Simulation summary

* MnSiO3 (P21/c), at 600 K: r2SCAN+U κ_lat 2.4 W/m-K, isotopically pure κph 2.4 W/m-K, lattice thermal conductivity at a crystallite size of 100 nm 2.1 W/m-K, lattice contribution to the thermal diffusivity 0.74 mm²/s, isochoric volumetric heat capacity 3.18 MJ/(m³ K), Cv-weighted anharmonic phonon linewidth as % of frequency 5.1
* SnGa2MgN4 (No. 121), 300 K: DFT-r2SCAN κ_lat 68 W/m-K, isotopically pure κph 76 W/m-K, lattice thermal conductivity at a crystallite size of 100 nm 20 W/m-K, lattice contribution to the thermal diffusivity 29 mm²/s, isochoric volumetric heat capacity 2.37 MJ/(m³ K), Cv-weighted anharmonic phonon linewidth as % of frequency 0.41
* Sr3IrO6 (R-3), at 300 K: DFT-r2SCAN κ_lat 5.7 W/m-K, isotopically pure κph 5.7 W/m-K, lattice thermal conductivity at a crystallite size of 100 nm 3.2 W/m-K, lattice contribution to the thermal diffusivity 2.7 mm²/s, isochoric volumetric heat capacity 2.12 MJ/(m³ K), Cv-weighted anharmonic phonon linewidth as % of frequency 2.0
* olivine MnMgSiO4, 600 K: r2SCAN+U κ_lat 3.2 W/m-K, isotopically pure κph 3.2 W/m-K, lattice thermal conductivity at a crystallite size of 100 nm 2.8 W/m-K, lattice contribution to the thermal diffusivity 0.96 mm²/s, isochoric volumetric heat capacity 3.35 MJ/(m³ K), Cv-weighted anharmonic phonon linewidth as % of frequency 3.8
* Ti2La2O7 (No. 12), 600 K: DFT-r2SCAN κ_lat 2.1 W/m-K, isotopically pure κph 2.1 W/m-K, lattice thermal conductivity at a crystallite size of 100 nm 1.9 W/m-K, lattice contribution to the thermal diffusivity 0.89 mm²/s, isochoric volumetric heat capacity 2.33 MJ/(m³ K), Cv-weighted anharmonic phonon linewidth as % of frequency 6.9
* Ba2YAlS5 (Cmc21), at 300 K: r2SCAN+rVV10 κ_lat 2.8 W/m-K, isotopically pure κph 2.8 W/m-K, lattice thermal conductivity at a crystallite size of 100 nm 1.9 W/m-K, lattice contribution to the thermal diffusivity 1.9 mm²/s, isochoric volumetric heat capacity 1.46 MJ/(m³ K), Cv-weighted anharmonic phonon linewidth as % of frequency 1.4
* fergusonite NbErO4, 300 K: DFT-r2SCAN phonon thermal conductivity along the a axis 5.6 W/m-K, phonon thermal conductivity along b 4.2 W/m-K, lattice part of the thermal conductivity along c 5.4 W/m-K
* brownmillerite-type Co2La2O5, 300 K: r2SCAN+U phonon thermal conductivity along the a axis 2.3 W/m-K, phonon thermal conductivity along b 2.1 W/m-K, lattice part of the thermal conductivity along c 2.7 W/m-K
* AgLaOTe (No. 129), 300 K: DFT-r2SCAN κ_lat 1.4 W/m-K, isotopically pure κph 1.4 W/m-K, lattice thermal conductivity at a crystallite size of 100 nm 1.2 W/m-K, lattice contribution to the thermal diffusivity 0.80 mm²/s, isochoric volumetric heat capacity 1.73 MJ/(m³ K), Cv-weighted anharmonic phonon linewidth as % of frequency 7.2
* ordered W0.5Mo0.5Se1.5S0.5 (No. 187), 300 K: r2SCAN+rVV10 phonon thermal conductivity along the a axis 68 W/m-K, phonon thermal conductivity along b 68 W/m-K, lattice part of the thermal conductivity along c 1.6 W/m-K
* SrHfN2 (P4/nmm), at 300 K: DFT-r2SCAN phonon thermal conductivity along the a axis 6.9 W/m-K, phonon thermal conductivity along b 6.9 W/m-K, lattice part of the thermal conductivity along c 5.6 W/m-K
* Cr2F5 (No. 15), 300 K: r2SCAN+U κ_lat 4.0 W/m-K, isotopically pure κph 4.0 W/m-K, lattice thermal conductivity at a crystallite size of 100 nm 3.5 W/m-K, lattice contribution to the thermal diffusivity 1.5 mm²/s, isochoric volumetric heat capacity 2.65 MJ/(m³ K), Cv-weighted anharmonic phonon linewidth as % of frequency 3.3